DFT results

crystal, functional, remark, "adatom adsorption energy, E_ads = E(slab+atom) − E(slab) − E(atom) [eV]"
lone Nb atom on otherwise adsorbate-free θ-TaN(0001) with Ta as the outermost layer, RPBE, the same calculation in r2SCAN+rVV10 missed its lab check on metal adatoms, -5.602
Cu adatom on bare GaAs(110), HSE06+D3(BJ)//r2SCAN+rVV10, "the same calculation in r2SCAN+rVV10 missed its lab check on metal adatoms; the adatom is metastable, as it's lower once it enters or rearranges the surface", -2.108
single Rh adatom on a pseudomorphic Cu bilayer on Rh(111), RPBE, the same calculation in r2SCAN+rVV10 missed its lab check on metal adatoms; the program warned about an electronic state; the added element's arrangement is assumed, -3.150
single W adatom on the Ru_0.75Sn_0.25 top layer of Ru(0001), PBEsol, the same calculation in r2SCAN+rVV10 missed its lab check on metal adatoms; the added element's arrangement is assumed, -7.083
isolated Ni adatom on NH-terminated TiN(111) (1 ML NH on the sites of the next N layer), r2SCAN+rVV10, this method missed its lab check on metal adatoms; an idealized termination, -2.965
one adsorbed Cu atom on an Au(111) substrate, r2SCAN+rVV10, this method missed its lab check on metal adatoms, -3.052
single Mo adatom on the Mo/Cu(100) surface alloy with 25% Mo in the top layer, RPBE, the same calculation in r2SCAN+rVV10 missed its lab check on metal adatoms; the added element's arrangement is assumed, -4.278
one adsorbed Ir atom on an Ag(111) substrate, r2SCAN+rVV10, this method missed its lab check on metal adatoms, -3.283
a single Mo adatom on Co(0001) with Au in a quarter of its top layer, RPBE, the same calculation in r2SCAN+rVV10 missed its lab check on metal adatoms; functionals disagree on its spin; the added element's arrangement is assumed, -3.625
individual Mo adatom on a one-atom-thick W overlayer lattice-matched to its Mo(110) substrate, RPBE, the same calculation in r2SCAN+rVV10 missed its lab check on metal adatoms; the added element's arrangement is assumed, -5.058
one adsorbed Mo atom on an Pt(100) substrate, r2SCAN+rVV10, "this method missed its lab check on metal adatoms; the adatom is metastable, as it's lower once it enters or rearranges the surface", -5.937
a single Ru adatom on two layers of pseudomorphic Nb on W(110), RPBE, the same calculation in r2SCAN+rVV10 missed its lab check on metal adatoms; the added element's arrangement is assumed, -5.483
Ir self-adatom on Ir(111) with 25 at.% Ga in the outermost layer, r2SCAN+rVV10, this method missed its lab check on metal adatoms; the added element's arrangement is assumed, -5.641
single Mo adatom on the Ta_0.75Zr_0.25 top layer of Ta(110), r2SCAN+rVV10, this method missed its lab check on metal adatoms; the slab's magnetism may be an artefact; the added element's arrangement is assumed, -4.972
single adsorbed iridium atom on (0001)-oriented titanium strained 3% in biaxial tension, RPBE, the same calculation in r2SCAN+rVV10 missed its lab check on metal adatoms, -7.643
one adsorbed Ru atom on an Nb(110) substrate, r2SCAN+rVV10, this method missed its lab check on metal adatoms, -6.257
a single Al adatom on Al(110), PBEsol, the same calculation in r2SCAN+rVV10 missed its lab check on metal adatoms, -3.800
"single Si adatom on Si(111), with one H on each top Si atom", HSE06+D3(BJ)//r2SCAN+rVV10, not checked against measurements; it has partly or wholly broken a bond of the surface, -2.573
single Pd atom adsorbed on graphene, rev-vdW-DF2, the same calculation in r2SCAN+rVV10 missed its lab check on metal adatoms, -1.320
"a single Ge adatom on bare Ge(100), with buckled dimers (p(2×2))", HSE06+D3(BJ)//r2SCAN+rVV10, not checked against measurements, -3.379
single Mo adatom supported on a WS₂ monolayer sheet, rev-vdW-DF2, the same calculation in r2SCAN+rVV10 missed its lab check on metal adatoms; functionals disagree on its spin, -1.223
a single Cu adatom on Mg(0001), RPBE, the same calculation in r2SCAN+rVV10 missed its lab check on metal adatoms, -2.206
a single Mo adatom on bare β-Mo2N(001), rev-vdW-DF2, "the same calculation in r2SCAN+rVV10 missed its lab check on metal adatoms; the adatom is metastable, as it's lower once it enters or rearranges the surface", -4.559
single Ni self-adatom on Ni(111) under 1.5% biaxial tension, r2SCAN+rVV10, this method missed its lab check on metal adatoms, -3.602